Computed values

Task: estimate the ωB97M-V//ωB97X-D3(BJ) result for the gas-phase dissociation InH(NEtMe)⁺ → InH⁺ + NEtMe (remark: not checked against measurements).
Answer: dissociation energy at 0 K 2.85 eV

Q: What does ωB97M-V//ωB97X-D3(BJ) give for the gas-phase dissociation Ga(MeCp)Me2⁻ → GaMe2⁻ + MeCp (remark: not checked against measurements)?
A: The dissociation energy at 0 K is 1.99 eV.

Q: What does ωB97M-V//ωB97X-D3(BJ) give for the gas-phase H-loss channel [SnH<sub>2</sub>(C<sub>2</sub>H<sub>4</sub>)]⁺ → [SnH(C<sub>2</sub>H<sub>4</sub>)]⁺ + H (remark: not checked against measurements)?
A: The dissociation energy at 0 K is 1.49 eV.

Q: What does ωB97M-V//ωB97X-D3(BJ) give for the gas-phase dissociation iPr⁻ → CH3CH⁻ + CH3 (parent molecule: isopropyl radical) (remark: not checked against measurements; more diffuse functions might bind the anion more; the ion is at best metastable)?
A: The dissociation energy at 0 K is 3.57 eV.

Q: What does ωB97M-V//ωB97X-D3(BJ) give for the gas-phase reaction CFClBr⁻ → CFBr + Cl⁻ (remark: not checked against measurements)?
A: The dissociation energy at 0 K is 1.18 eV.

Q: What does ωB97M-V//ωB97X-D3(BJ) give for the gas-phase dissociation GaMe2(NHtBu)⁺ → GaMe2 + NHtBu⁺ (rearranged) (remark: not checked against measurements)?
A: The dissociation energy at 0 K is 0.94 eV.

Q: What does ωB97M-V//ωB97X-D3(BJ) give for the gas-phase dissociation EtOH⁺ → CH2CH2OH + H⁺ (parent molecule: ethanol) (remark: not checked against measurements)?
A: The dissociation energy at 0 K is 7.59 eV.

Q: What does ωB97M-V//ωB97X-D3(BJ) give for the gas-phase dissociation W(OMe)4⁻ → W(OMe)3 + OCH3⁻ (remark: not checked against measurements)?
A: The dissociation energy at 0 K is 2.95 eV.

Task: estimate the ωB97M-V//ωB97X-D3(BJ) result for the gas-phase dissociation SnOF⁻ → SnO⁻ + F (remark: not checked against measurements).
Answer: dissociation energy at 0 K 5.44 eV

Q: What does ωB97M-V//ωB97X-D3(BJ) give for the gas-phase dissociation GeMe3(OAc)⁻ (in loosely held pieces) → GeMe2(OAc) + CH3⁻ (remark: not checked against measurements; the ion is at best metastable)?
A: The dissociation energy at 0 K is 2.70 eV.

Task: estimate the ωB97M-V//ωB97X-D3(BJ) result for the gas-phase dissociation GePhCl3⁻ → GePhCl2⁻ + Cl (remark: not checked against measurements).
Answer: dissociation energy at 0 K 2.24 eV

Q: What does ωB97M-V//ωB97X-D3(BJ) give for the gas-phase dissociation CHBr3⁻ → CBr3 + H⁻ (remark: not checked against measurements)?
A: The dissociation energy at 0 K is 4.26 eV.